Computed values

r2SCAN meta-GGA predicts that Ga2MoO6 (gallium molybdenum oxide) (P42/mnm, no. 136) has a static dielectric constant of 48.
r2SCAN meta-GGA predicts that Ba2Pt3O8 (barium platinum oxide) (C2/m, no. 12) has a static dielectric constant of 10.
r2SCAN meta-GGA predicts that Sr2Ba3Si2N6 (C2/c, no. 15) has a static dielectric constant of 19.
r²SCAN+U and HSE06 gives CoMnSc2O6 (cobalt manganese scandium oxide) (P21/c, no. 14) a static dielectric constant of 21.
r²SCAN and HSE06 predicts that CuTi2O5 (copper titanium oxide) (C2/c, no. 15) has a static dielectric constant of 26.
r²SCAN and r²SCAN+rVV10 predicts that W3MoTe2Se6 (P-6m2) has a static dielectric constant of 13.
r²SCAN and r²SCAN+rVV10 gives TlAlSe2 (thallium aluminum selenide) (I4/mcm, no. 140) a static dielectric constant of 28.
r²SCAN and HSE06 gives Ga-1212 (GaCu2YSr2O7) a static dielectric constant of 14.
r2SCAN meta-GGA gives RbAuF6 (rubidium gold fluoride) (R-3, no. 148) a static dielectric constant of 5.
r2SCAN meta-GGA gives Ca2ZnAs2 (calcium zinc arsenide) (Cmc21, no. 36) a static dielectric constant of 16.
r²SCAN and HSE06 gives CuAs2O6 (C2/m, no. 12) a static dielectric constant of 10.
r2SCAN meta-GGA predicts that RuGa3 intermetallic (P42/mnm, no. 136) has a static dielectric constant of 34.